At the SevenNet-l3i5 (machine-learned potential) level, wurtzite CdTe shows a lowest zone-center optical phonon frequency (negative if imaginary) of 27.27 cm-1. According to DFT-PBEsol, B2 TiZn [Pm-3m, no. 221] (+1.6% biaxial strain in the (001) plane, other dimensions held) has a lowest zone-center optical phonon frequency (negative if imaginary) of 217.2 cm-1. According to PBE+D3(BJ), Sb₂S₃ [C2/m, no. 12] (+3% biaxial strain in the (001) plane, other dimensions held) has a lowest zone-center optical phonon frequency (negative if imaginary) of 30.54 cm-1. At the GFN1-xTB (tight binding) level, In₃PAs₂ [I-4m2, no. 119] shows a lowest zone-center optical phonon frequency (negative if imaginary) of 23.62 cm-1. At the DFT-PBE level, Pd₂Si [Fm-3m, no. 225] (+1% biaxial strain in the (001) plane) shows a lowest zone-center optical phonon frequency (negative if imaginary) of 172.9 cm-1. At the PET-OMat-S (machine-learned potential) level, ScGaBN₃ [P-3m1, no. 164] shows a lowest zone-center optical phonon frequency (negative if imaginary) of -344.3 cm-1. According to MACE-MPA-0 (machine-learned potential), Y₂CrCoO₆ [P-6m2, no. 187] has a lowest zone-center optical phonon frequency (negative if imaginary) of 55.59 cm-1. According to rigid-ion Morse (force field), Mg₃ZnO₄ [C2/m, no. 12] (+0.5% biaxial strain in the (001) plane) has a lowest zone-center optical phonon frequency (negative if imaginary) of 165.8 cm-1.